With PBEsol, we obtain for ZrZn₂Si [P4/mmm] a ρ × λ (directional average) of 13.43 10⁻¹⁶ Ω m², a ρλ figure of merit for basal-plane transport of 12.34 10⁻¹⁶ Ω m², an out-of-plane (c-axis) ρλ product of 16.31 10⁻¹⁶ Ω m², a Poisson's ratio (Hill) of 0.249, a longitudinal sound speed in the polycrystalline material of 5.727 km s⁻¹ and an isotropic aggregate VS of 3.311 km s⁻¹.

Calculations on Mg₂Zn₄Se₃Te₃ [P3m1] with OFR2 yield an electron effective mass of 0.14 mₑ.

With LDA, we obtain for ScAlN₂ [P4/mmm] (+3.6% biaxial strain in the (001) plane, other dimensions held) a calculated Eg^dir of 0.582 eV.

With PBEsol, we obtain for Cs₂Na₂OIBr [I4mm] (remark: doubtful) an orientationally averaged effective hole mass (harmonic average) of 1.739 mₑ.

With r2SCAN, we obtain for Ag₂CdSe₄ [I4₁/a] a DOS within ~0.4 eV of EF of 0.333 states/eV per atom.

Calculations on Sc2Mn3Sn [C2/m] with HSE06 yield a net spin moment of 1.88 μ_B/atom.

Calculations on Ni4CuAgAl6 [C2/m] with PBEsol yield a mean atomic volume of 12.6 Å^3/atom.

Calculations on CrNi₄ [I4/m] with PBEsol yield a DOS within ~0.2 eV of EF of 1.262 states/eV per atom, an arithmetic mean of the Voigt and Reuss shear moduli of 118.0 GPa, an isotropic Young's modulus in the Voigt–Reuss–Hill (VRH) scheme of 306.2 GPa, an elastic constant C11 of 380.6 GPa, an elastic constant C12 of 166.8 GPa and an elastic constant C13 of 205.9 GPa.

With r2SCAN, we obtain for In₂AlBAs₄ [Amm2] (+0.75% biaxial strain in the (001) plane) a largest B–ligand distance in the first coordination shell of 2.333 Å and an out-of-plane strain ε⊥ for the (001) orientation of -0.729 %.

Calculations on Co₃PtGeSi₃ [R3] (on the lattice of Co3NiGeSi3) with PET-OMat-S (machine-learned potential) (remark: without LO-TO splitting) yield a highest phonon wavenumber at q = 0 (without LO–TO splitting) of 423 1/cm.

With PBEsol, we obtain for MoCu₂ [Fd3̄m] a DOS within ~0.2 eV of EF of 0.851 states/eV per atom and an isotropically averaged Drude plasma energy of 4.210 eV.

With HSE06+D3(BJ), we obtain for Sn3S5Se [P31m] (+1.5% biaxial strain in the (0001) plane, other dimensions held) a lowest q = 0 optical phonon frequency ν_opt (minus sign if imaginary) of 69.30 1/cm.

With PBEsol, we obtain for InSnSb₂ [Cmmm] a mean atomic volume of 27.9 Å^3/atom.

With r2SCAN, we obtain for titanium(II) telluride [P6̄m2] a mass density of 6.857 g/cm3, a mean distance to the closest neighbouring atom of 2.793 Å, a lattice parameter a of 3.674 Å, a c lattice constant of 3.634 Å and an average distance from the Te site to its 6 nearest neighbors of 2.793 Å.

With HSE06, we obtain for Cs₃KAuCl₃ [P4/mmm] a mean atomic volume of 43.0 Å^3/atom.

With HSEsol, we obtain for NbRuIrCu [Pmmm] (remark: without LO-TO splitting) a highest phonon wavenumber at q = 0 (without LO–TO splitting) of 237 1/cm.

Calculations on PdCuZnAl [P4mm] with r2SCAN yield a formation energy of -0.47 eV atom⁻¹.

With HSE06, we obtain for MgHg₂ZnSe₄ [R3m] (+1.6% uniaxial strain along [0001]) a calculated Eg^dir of 0.894 eV.

Calculations on SnV₃C₂Ge₂ [Pmm2] with PBEsol+SOC yield a DOS within ~0.2 eV of EF of 0.827 states/eV per atom, a maximum site-projected spin moment of 1.027 Bohr magnetons and a maximum absolute m_orb over all atomic sites of 0.020 Bohr magnetons.

Calculations on NbIr₃ [Pm3̄m] with SCAN yield a formation energy of -0.77 eV atom⁻¹.

Calculations on BeHg₄Se₅ [I4̄] with PET-OMAD-S (machine-learned potential) yield an elastic constant C44 of 26.69 GPa, a Poisson's ratio (Hill) of 0.349, a longitudinal sound speed in the polycrystalline material of 3.177 km s⁻¹, an isotropic aggregate VS of 1.530 km s⁻¹ and an elastic-constant Debye temperature TD of 173.4 K.

Calculations on FePtNi₁₀ [C2/m] with MGGAC yield a net spin moment of 0.92 μ_B/atom.

With PBEsol, we obtain for BeGa₂SiN₄ [I4̄2m] an elastic-constant Debye temperature TD of 792.7 K.

With PBEsol, we obtain for GeSn4C [Cm] (at 3 GPa) a lowest q = 0 optical phonon frequency ν_opt (minus sign if imaginary) of 15.61 1/cm.

With PBEsol, we obtain for RbVBr₃ [P6₃/mmc] (remark: not the ground state) a net spin moment of 0.60 μ_B/atom.

Calculations on Sr₃Ca₃Pt₃Ag₂Au [C2] (+2.4% biaxial strain in the (100) plane) with PBEsol (remark: without LO-TO splitting) yield a highest phonon wavenumber at q = 0 (without LO–TO splitting) of 174 1/cm.

Calculations on Cd₂Mg₃ZnS₂Se₄ [P1] with r²SCAN+D4 yield an electron effective mass of 0.19 mₑ.

With PBEsol, we obtain for AgCu5 [P4/mmm] (-1.5% uniaxial strain along [110]) a DOS within ~0.2 eV of EF of 0.293 states/eV per atom.

Calculations on sodium zinc antimonide [P6̄m2] with TASK yield an electron effective mass of 0.56 mₑ.

With LDA, we obtain for CaMg₃Se₄ [Cm] (-3.6% uniaxial strain along [010], other dimensions held) a calculated Eg^dir of 2.436 eV.

Calculations on ZnGePAs [R3m] with LDA yield a lowest q = 0 optical phonon frequency ν_opt (minus sign if imaginary) of 66.64 1/cm.

With AM05, we obtain for dilithium cyanamide [I4/mmm] an orientationally averaged effective hole mass (harmonic average) of 1.198 mₑ.